Calculated properties

LDA run on Hf₂TiS₆, two-dimensional crystal finished: ionization potential (IP) = 6.25 eV